Calculated properties

[HSE] NdNiSi3 in I4mm: density of states within about 0.2 eV of the Fermi level = 0.638 states/eV per atom, spin polarisation near the Fermi level = 65.42 %, largest spin moment on one atom = 3.336 μB
[GGA-PBEsol] AsTiV in P4/nmm: phonon-limited resistivity at 300 K = 43 μΩ cm
[LDA] BaMgP2Sr in Cm: mean electron mass = 0.41 m_e
[PET-OMat-S (machine-learned potential)] Mg2CdZn2O5 in R3m: bulk modulus = 112 GPa
[MACE-MPA-0 (machine-learned potential)] Eu4MgSe2Te3 in R3m: elastic constant C44 = 27.93 GPa, Poisson's ratio (Hill average) = 0.284, longitudinal speed of sound in a polycrystal = 3.310 km/s, transverse speed of sound in a polycrystal = 1.818 km/s, elastic Debye temperature = 192.5 K
[PET-MAD-S 1.6 (machine-learned potential)] Al2ZnZr3 in P4/mmm: energy of formation = -0.4 eV/atom
[BLYP] Ag4NiRh in Pmmm: calculated band gap = 0.0 eV
[PET-OMat-S (machine-learned potential)] MgCd4Te2S3 in Cm: bulk modulus = 44 GPa